BiSnAu₈Ba₄As₆ [I4̄2m] was studied in PBEsol, where its computed energy gap equals 0.00 eV.
Within PBEsol, GaNaTe₂ [Cccm] (remark: doubtful: the gap is so narrow that the bands may be inverted) is found to have a conduction-band effective mass of 0.39 m_e.
KH₂PO₃S [Cm] was studied in PBEsol, where its lowest optical phonon frequency at Γ (imaginary shown as negative) equals 82.94 cm⁻¹, its mean electronic dielectric constant ε∞ equals 2.797 and its directionally averaged long-wavelength refractive index equals 1.672.
Sn₆SiO₈ [F4̄3m] was studied in B3LYP, where its computed minimum direct band gap equals 3.152 eV.
ScNiCr2O6 [R3] (-2.4% uniaxial strain along [11-20]) was studied in r²SCAN, where its net magnetic moment μ equals 0.30 μB/atom.
FeHfCa₂O₆ [Fm3̄m] was studied in rMS-RPBEl, where its net magnetic moment μ equals 0.20 μB/atom.
Within PBEsol, CaAuAs [P-6m2] is found to have a volume per atom of 22.2 Å3/atom.
Ni₁₃Pd₃ [P6̄m2] (at 10 GPa) was studied in HSE06, where its N(E) within ~0.4 eV of EF equals 0.390 states/eV per atom, its spin polarization P close to the Fermi level equals -49.80 % and its largest atomic spin magnetic moment equals 1.091 μ_B.
Bi4Te2S [R-3m] was studied in LDA, where its E_f equals -0.24 eV/atom.
Within sX-LDA, HfScNO₂ [I2₁2₁2₁] (-1% biaxial strain in the (001) plane) is found to have a computed minimum direct band gap of 3.770 eV.
Within PBEsol, Sn3Pb3C4Ge2 [Pmm2] is found to have an E_f of 0.95 eV/atom.
Within PET-OMAD-S (machine-learned potential), Cs4InCuAs2 [C2/m] (remark: without LO-TO splitting) is found to have an ω_max(Γ) of 246 cm⁻¹.